First-principles data

CdSiF₆ (R3̄, rhombohedral) was studied in WC, where its lowest optical-branch frequency at the BZ center (negative for an imaginary mode) equals 123.4 cm-1.
AuRhCr (P4/nmm, tetragonal) was studied in MACE-MPA-0 (machine-learned potential) (remark: not the ground state), where its lowest optical-branch frequency at the BZ center (negative for an imaginary mode) equals 47.00 cm-1.
Hg₂Cs₂Se₃ (C2/m, monoclinic) was studied in PET-OMAD-S (machine-learned potential), where its lowest optical-branch frequency at the BZ center (negative for an imaginary mode) equals -42.06 cm-1.
NiRu₆Fe₂Sc₃ (R3̄m, rhombohedral) was studied in PET-OMat-S (machine-learned potential), where its lowest optical-branch frequency at the BZ center (negative for an imaginary mode) equals 68.85 cm-1.